Sc2Au4ZnGa(10-10) surface (R-3m), 6.6 Å slab | r2SCAN+SOC | workfunction: 4.0 eV
Ni4Au2Si7 (C2/m), (001) surface, 7.5 Å film | LDA (remark: doubtful: it includes the strain energy of another functional's geometry) | surface formation energy: 2.3 J/m²
Sr3Mg4Y (P4/mmm), neutral Sr interstitial, 32-atom cell | SCAN+rVV10 | DOS near EF (about ±0.4 eV): 0.839 states/eV per atom
CdI2-type TiTe2, tantalum substituting for titanium (Ta_Ti), sublattice concentration 1/9 | rVV10 | DOS near EF (about ±0.4 eV): 0.590 states/eV per atom
Ca3SnSe4 (P4/mmm), (110) surface, 14.7 Å film | LDA | electron affinity: 3.5 eV
Ag2CuAsO4 (P1), sulfur substituting for oxygen (S_O) (site 3 of 4), sublattice concentration 1/16 | r2SCAN+rVV10 (remark: doubtful: it includes the strain energy of another functional's geometry) | energy of substitution: 1.5 eV
Pd8CuIn2(100) surface (C2/m), 13.3 Å slab | r²SCAN | workfunction: 4.4 eV
Co4NiCu (R3), aluminum substituting for cobalt (Al_Co) (next to 6 Co, 3 Cu and 3 Ni), sublattice concentration 1/16 | PBEsol | energy of substitution: -1.1 eV
Hf2ZnN, (11-20) film, about 10 Å thick (on the ordered crystal's own axes), with Mn for the outermost Zn | PBEsol | workfunction: 3.3 eV
Sc2SbSe (P-6m2), (11-20) surface, 7.9 Å film | r²SCAN | calculated E_gap: 0.0 eV
NbRu3Si2 (P4/mmm), molybdenum substituting for niobium (Mo_Nb), sublattice concentration 1/4 | HSE06 | DOS near EF (about ±0.4 eV): 0.370 states/eV per atom
antifluorite Mg2Ge (Fm-3m), Bi substituting for Mg, 1 in 32 | r²SCAN | length of lattice vector a: 6.397 angstrom | average distance from the dopant site to its 4 nearest neighbors: 2.911 angstrom | per-atom volume change ΔV/V0: 1.480 %
Hf3Ru2Ir(110) surface (P4/mmm), 9.2 Å slab | HSEsol (remark: doubtful: it includes the strain energy of another functional's geometry) | surface formation energy: 2.2 J/m²
ordered Ga0.625Al0.375Sb (Cmm2), arsenic substituting for antimony (As_Sb) (next to 3 Al and 1 Ga), sublattice concentration 1/16 | r2SCAN+SOC (remark: doubtful: it includes the strain energy of another functional's geometry) | energy of substitution: -0.5 eV
Sr3Ti2SnO9 (P-3m1), neutral oxygen vacancy (V_O) (next to 2 Ti), 30-atom simulation cell | r²SCAN | average nearest-neighbor outward relaxation at the defect site: 0.068 angstrom | maximum host-atom displacement Δr_max: 0.288 angstrom
CsBr3(010) surface (Pnma), 9.8 Å slab | HSE06 | calculated E_gap: 3.4 eV
Pd3S2 (R32) | TM (remark: doubtful: it includes the strain energy of another functional's geometry) | formation enthalpy: -0.2 eV/atom
ordered In0.25Al0.75P0.75As0.25 (C2) | vdW-DF-cx | calculated width of the largest electronic gap close to EF: 0.938 eV | calculated HOMO-LUMO gap: 0.938 eV
WAl12 (Im-3), Na substituting for Al, 1 in 24 | PBEsol | energy of substitution: 1.7 eV
TiCrP8 (C2) | r²SCAN (remark: doubtful) | DOS near EF (about ±0.4 eV): 0.296 states/eV per atom | spin polarization ratio near the Fermi energy: -53.62 % | maximum site-projected spin moment: 1.573 μB | ΔH_mix relative to CrP4 (C2/c) and TiP4 (C2/c): -4.869 meV per atom
W2VMoS2Te5Se (P1) | SG4 (remark: doubtful: it includes the strain energy of another functional's geometry) | formation enthalpy: -0.4 eV/atom
HfTi4C2N3(110) surface (I4mm), 8.6 Å slab | HSE06 | workfunction: 2.9 eV
Mg3Zn4Se7 (R3m), bismuth substituting for selenium (Bi_Se) (site 7 of 7), sublattice concentration 1/21 | r²SCAN | total spin magnetic moment of the cell: 1 μB | maximum site-projected spin moment: 0.332 μB
Cu2GeS3 (Cmc2_1), tin substituting for germanium (Sn_Ge), sublattice concentration 1/6 | HSE06 | energy of substitution: 0.1 eV
Mn4CoNi15 (P4/mmm) | r²SCAN | DOS near EF (about ±0.4 eV): 0.679 states/eV per atom | spin polarization ratio near the Fermi energy: -46.39 % | maximum site-projected spin moment: 3.651 μB
TiCo4Al5 (P4/mmm), neutral titanium vacancy (V_Ti), supercell size: 40 atoms, reference: pure elements | SevenNet-l3i5 (machine-learned potential) | formation energy: 1.5 eV
Na3NbSe4 (I-43m), neutral Na vacancy, 32-atom cell | r²SCAN | calculated width of the largest electronic gap close to EF: 1.595 eV | calculated HOMO-LUMO gap: 0.000 eV
TiHf2S6 (P-31m), sheet, 2 layers | rev-vdW-DF2 | electron affinity: 5.7 eV
Ba2Ir3AgSn4 (C222), lead substituting for tin (Pb_Sn) (site 1 of 3), sublattice concentration 1/12 | r2SCAN+SOC | DOS near EF (about ±0.4 eV): 0.655 states/eV per atom
Hf15B3C2N10 (C2/m), dopants on nearby sites | r²SCAN | DOS near EF (about ±0.4 eV): 0.209 states/eV per atom | defect–defect interaction energy (negative if attractive): 0.084 eV
La2MoO5 (I4/m), Sb substituting for Mo, 1 in 4 | PBEsol | DOS near EF (about ±0.4 eV): 0.278 states/eV per atom | spin polarization ratio near the Fermi energy: -11.76 % | total spin magnetic moment of the cell: 0.973 μB | maximum site-projected spin moment: 0.190 μB
Sb4Se3Te3 (Immm), (001) surface, 10.8 Å film | r²SCAN | surface formation energy: 0.1 J/m²